Computed values

## LiLu2NbO6 (space group P21/c)
PBEsol results
calculated direct band gap: 3.579 eV